DFT results

With DFT-r2SCAN, we obtain for tetragonal ZrTiPd [I4mm, no. 107] (remark: metallic, and in good metals electrons carry most of the heat) a K/μ of 3.17, a vl of 5.08 km/s, a shear-wave speed cs of 2.39 km/s, a mean sound speed of 2.69 km/s, a ΘD of 306 K and a minimal lattice thermal conductivity (k_min) of 0.80 W/m·K.
Calculations on CaNiPN [P4/nmm] with DFT-r2SCAN yield an ε1 at 633 nm of 4.8 and an imaginary relative permittivity (2nk) at 633 nm of 1.5.
Calculations on orthorhombic Ti₆IrC₄ [Cmcm, no. 63] with DFT-r2SCAN yield a density of states at the Fermi level with spin-orbit coupling of 0.28 per eV per atom and a SOC-corrected cohesive energy of 6.82 eV per atom.
Calculations on orthorhombic Mg₃Ni₂Cu [Cmmm, no. 65] with DFT-r2SCAN yield a Bader partial charge averaged over Mg sites of 1.56 e, a Bader partial charge averaged over Ni sites of -1.66 e and a Bader partial charge averaged over Cu sites of -1.36 e.
With r2SCAN+rVV10 shifted to the HSE06 gap, we obtain for monoclinic K₂CaThTe₄ [P2/m, no. 10] a zero-frequency electronic refractive index of 2.43, a high-frequency dielectric constant ε∞ of 5.90, a refractive index at 589 nm of 2.71, an optical anisotropy Δn in the long-wavelength limit of 0.150, a birefringence (λ = 589 nm) of 0.256 and a photon energy hν at the 1 per micron onset of direct absorption of 2.67 eV.
With DFT-r2SCAN, we obtain for monoclinic NpNbO₄ [C2/c, no. 15] an average volume per atom of 13.3 Å³ per atom.
With DFT-r2SCAN, we obtain for C15 Laves phase CeRh₂ a σ_abs/V for a small spherical nanoparticle in water at λ = 400–700 nm of 12 μm²/μm³ and a σ_abs/V for a small spherical nanoparticle in water at λ = 700–1350 nm of 2.7 μm²/μm³.
With DFT-r2SCAN, we obtain for trigonal Ca₃P₂S₈ [P3̄m1, no. 164] a first-order pressure coefficient of the electronic gap of -73.4 meV/GPa, a theoretical band-gap deformation potential dE_g/d ln V of 3.16 eV, a theoretical direct-gap volume deformation potential aV of 3.15 eV and a bulk modulus B of 43.1 GPa.
With DFT-HSE06, we obtain for monoclinic CuCoS₄ [P2₁/c, no. 14] a theoretical energy band gap of 0.00 eV.
With r2SCAN+U, we obtain for trigonal Ba₃Al₂UO₈ [P3̄m1, no. 164] an enthalpy of formation of -3.30 eV per atom.
Calculations on rhombohedral Sb₂TeBr [R3̄m, no. 166] with r2SCAN+rVV10 yield a hull distance of 29 meV atom⁻¹, an E_coh of 2.66 eV per atom, a density ρ of 5.54 g/cm3 and a SOC-corrected formation energy of -0.259 eV per atom.
Calculations on tetragonal Co₆Ge₂C [P4/mmm, no. 123] with DFT-r2SCAN yield a partial DOS of Co 3d states at EF per eV and Co atom of 0.56, a partial DOS of Ge 4s states at EF per eV and Ge atom of 0.052, a partial DOS of Ge 4p states at EF per eV and Ge atom of 0.17 and a partial DOS of C 2p states at EF per eV and C atom of 0.077.